Computed values

- YGa2AlN4 [Pmm2]: GGA-PBEsol lowest photon energy hν with α ≥ 10 μm⁻¹ 3.111 eV, 589 nm reflectivity 23.67 %, real part of the complex refractive index at 589 nm 2.894, Im(ñ) at 589 nm 0.039, real part of the complex refractive index at 193 nm 2.092, Im(ñ) at 193 nm 1.793
- Mg2Pb3Se3Te2 [Imm2]: GGA-PBEsol lowest photon energy hν with α ≥ 10 μm⁻¹ 1.462 eV, 589 nm reflectivity 55.93 %, real part of the complex refractive index at 589 nm 5.791, Im(ñ) at 589 nm 2.538, real part of the complex refractive index at 193 nm 1.356, Im(ñ) at 193 nm 2.120
- Cu2CdGeS2Te2 [P1]: GGA-PBEsol lowest photon energy hν with α ≥ 10 μm⁻¹ 1.162 eV, 589 nm reflectivity 31.21 %, real part of the complex refractive index at 589 nm 3.197, Im(ñ) at 589 nm 0.987, real part of the complex refractive index at 193 nm 1.755, Im(ñ) at 193 nm 2.130
- monoclinic Cd1 K1 Na1 S4 Sn1 [C2]: MS2 lowest photon energy hν with α ≥ 10 μm⁻¹ 3.397 eV, 589 nm reflectivity 15.87 %, real part of the complex refractive index at 589 nm 2.324, Im(ñ) at 589 nm 0.000, real part of the complex refractive index at 193 nm 1.942, Im(ñ) at 193 nm 1.585
- tetragonal Mo1 O5 Pb2 [I4mm]: rev-vdW-DF2 lowest photon energy hν with α ≥ 10 μm⁻¹ 2.421 eV, 589 nm reflectivity 22.59 %, real part of the complex refractive index at 589 nm 2.812, Im(ñ) at 589 nm 0.000, real part of the complex refractive index at 193 nm 2.376, Im(ñ) at 193 nm 1.661; vs experiment: Mo1 O5 Pb2 (C2/m): refractive index = 2.226 (mean index)
- monoclinic Al1 Rb1 S2 [C2/c]: r²SCAN lowest photon energy hν with α ≥ 10 μm⁻¹ 5.050 eV, 589 nm reflectivity 10.74 %, real part of the complex refractive index at 589 nm 1.975, Im(ñ) at 589 nm 0.000, real part of the complex refractive index at 193 nm 2.732, Im(ñ) at 193 nm 1.051
- tetragonal Cd2 Cs3 O8 Ti2 Tl1 [P-4]: r²SCAN lowest photon energy hν with α ≥ 10 μm⁻¹ 4.086 eV, 589 nm reflectivity 11.73 %, real part of the complex refractive index at 589 nm 2.042, Im(ñ) at 589 nm 0.000, real part of the complex refractive index at 193 nm 2.165, Im(ñ) at 193 nm 1.071
- orthorhombic ordered Hg₀.₂Zn₀.₈S₀.₂Te₀.₈ [F222]: HSE lowest photon energy hν with α ≥ 10 μm⁻¹ 2.357 eV, 589 nm reflectivity 27.48 %, real part of the complex refractive index at 589 nm 3.168, Im(ñ) at 589 nm 0.322, real part of the complex refractive index at 193 nm 1.972, Im(ñ) at 193 nm 2.211
- stannite Cu₂CdGeSe₄ [I-42m]: HSE lowest photon energy hν with α ≥ 10 μm⁻¹ 1.877 eV, 589 nm reflectivity 33.41 %, real part of the complex refractive index at 589 nm 3.477, Im(ñ) at 589 nm 0.918, real part of the complex refractive index at 193 nm 2.140, Im(ñ) at 193 nm 1.714
- triclinic As2 O8 Zn3 [P-1]: r²SCAN lowest photon energy hν with α ≥ 10 μm⁻¹ 4.506 eV, 589 nm reflectivity 9.784 %, real part of the complex refractive index at 589 nm 1.910, Im(ñ) at 589 nm 0.000, real part of the complex refractive index at 193 nm 1.973, Im(ñ) at 193 nm 0.561
- orthorhombic Cd2 Ge1 Se4 [Fmm2]: GAM lowest photon energy hν with α ≥ 10 μm⁻¹ 2.414 eV, 589 nm reflectivity 26.07 %, real part of the complex refractive index at 589 nm 3.059, Im(ñ) at 589 nm 0.272, real part of the complex refractive index at 193 nm 1.975, Im(ñ) at 193 nm 1.811
- monoclinic F8 Lu1 Sr1 Y1 [C2]: HSE lowest photon energy hν with α ≥ 10 μm⁻¹ 10.55 eV, 589 nm reflectivity 4.011 %, real part of the complex refractive index at 589 nm 1.501, Im(ñ) at 589 nm 0.000, real part of the complex refractive index at 193 nm 1.578, Im(ñ) at 193 nm 0.000
- monoclinic N3 P1 Si4 [C2/m]: MS-B86bl lowest photon energy hν with α ≥ 10 μm⁻¹ 2.030 eV, 589 nm reflectivity 27.98 %, real part of the complex refractive index at 589 nm 3.132, Im(ñ) at 589 nm 0.566, real part of the complex refractive index at 193 nm 2.501, Im(ñ) at 193 nm 1.369
- triclinic Cs2 H2 S1 Se1 [P-1]: PBE0 lowest photon energy hν with α ≥ 10 μm⁻¹ 5.263 eV, 589 nm reflectivity 6.618 %, real part of the complex refractive index at 589 nm 1.693, Im(ñ) at 589 nm 0.000, real part of the complex refractive index at 193 nm 1.971, Im(ñ) at 193 nm 0.511
- orthorhombic Hf1 O2 [Pbcn]: DD-r2SCANH lowest photon energy hν with α ≥ 10 μm⁻¹ 7.792 eV, 589 nm reflectivity 10.52 %, real part of the complex refractive index at 589 nm 1.960, Im(ñ) at 589 nm 0.000, real part of the complex refractive index at 193 nm 2.300, Im(ñ) at 193 nm 0.000; vs experiment: Hf1 O2 (phase not stated): refractive index = 1.95 (infrared)
- rhombohedral Al6 As1 P5 [R3]: WC lowest photon energy hν with α ≥ 10 μm⁻¹ 3.093 eV, 589 nm reflectivity 29.91 %, real part of the complex refractive index at 589 nm 3.414, Im(ñ) at 589 nm 0.000, Im(ñ) at 193 nm 2.677